{"compound": "GeGaPSe", "space_group": "P3m1", "method": "rev-vdW-DF2", "remark": "doubtful: the gap is so narrow that the bands may be inverted", "hole conductivity effective mass (directional harmonic mean) [m_0]": 0.139}
{"compound": "ordered Mg0.5Hg0.25Zn0.25Se0.75S0.25", "space_group": "Cm", "system": "P = 4.5 GPa", "method": "r²SCAN", "hole conductivity effective mass (directional harmonic mean) [m_0]": 0.394}
{"compound": "MoAs2", "space_group": "Cmc21", "system": "+1% biaxial strain in the (001) plane", "method": "AM05", "density of states within about 0.2 eV of the Fermi energy [states/eV per atom]": 0.212}
{"compound": "ordered In0.25Al0.75P0.25As0.75", "space_group": "P3m1", "method": "r²SCAN", "volume [A^3/atom]": 23.5}
{"compound": "FeCoNi14", "space_group": "Amm2", "method": "HSE", "magnetization M [μ_B/atom]": 1.04}
{"compound": "RuCo3Ni4Ge4", "space_group": "P3m1", "method": "GGA-PBEsol", "theoretical VBM–CBM gap [eV]": 0.00}
{"compound": "Ru", "space_group": "Fm-3m", "system": "+1% biaxial strain in the (111) plane", "method": "rSCAN", "density of states within about 0.2 eV of the Fermi energy [states/eV per atom]": 1.069, "Fermi-surface average of v_F [10⁵ m/s]": 6.944, "strain energy [meV/atom]": 5.766, "⟨σ_∥⟩ (tension positive) [GPa]": 6.854}
{"compound": "ZrTaNb6", "space_group": "Amm2", "method": "r²SCAN", "Debye temperature from elastic constants [K]": 228.7}
{"compound": "MnSnF6", "space_group": "P-1", "method": "GGA-PBEsol", "bulk modulus B [GPa]": 13}
{"compound": "ordered IrGa0.2Al0.8", "space_group": "P4/mmm", "method": "PET-OMat-S (machine-learned potential)", "volume [A^3/atom]": 13.8}
{"compound": "YTiMoIr2", "space_group": "I-4m2", "method": "PET-OMAD-S (machine-learned potential)", "ΔE_f [eV/atom]": -0.52}
{"compound": "β-Ga2Se3", "space_group": "Cc", "system": "+1% uniaxial strain along [010]", "method": "TASK", "theoretical VBM–CBM gap [eV]": 2.38, "experiment": "unstrained Ga2Se3 (β, Cc): band gap 1.98 eV (300 K, electrical)"}
{"compound": "Na4In4As3P", "space_group": "P1", "method": "LDA", "remark": "doubtful: the gap is so narrow that the bands may be crossed or inverted", "theoretical VBM–CBM gap [eV]": 0.12}
{"compound": "MAX-phase Nb2GaC", "system": "[11-20] axis strained uniaxially by +2.4%", "method": "MGGAC", "density of states within about 0.2 eV of the Fermi energy [states/eV per atom]": 0.429}
{"compound": "NaAg2ScCl6", "space_group": "R3", "method": "MACE-MPA-0 (machine-learned potential)", "elastic tensor component C44 [GPa]": 6.88, "Hill-averaged Poisson ratio": 0.358, "longitudinal sound speed in the polycrystalline material [km/s]": 3.176, "v_t (polycrystal) [km/s]": 1.493, "Debye temperature from elastic constants [K]": 171.0}
{"compound": "AuSbTe2", "space_group": "Cmmm", "method": "GGA-PBEsol", "bulk modulus B [GPa]": 74}